Calculated properties

Compound; Symmetry; Case; Theory; Remark; Calculated band gap [eV]
Pb5SnS2Te4; Pm; biaxially strained by -3.6% in the (100) plane; DFT (PBEsol); doubtful: the gap is so narrow that the bands may be crossed or inverted; 0.03
CaIn2Sn2; P-3m1; on the lattice of CaIn2Ge2; hybrid DFT (HSE06); -; 0.00
ScBi3Se4Te2; Cm; -; HSE06+D3(BJ); -; 1.15
KVBr6; F-43m; -; r2SCANh; -; 1.02
ScNi4Ga; Cmmm; -; HSE03; -; 0.00
BaCdIn3; I4mm; -; hybrid DFT (HSE06); -; 0.00
SrAg4P2; R-3m; -; hybrid DFT (HSE06); -; 0.00
LiAlS2; P-3m1; -; hybrid DFT (HSE06); -; 3.71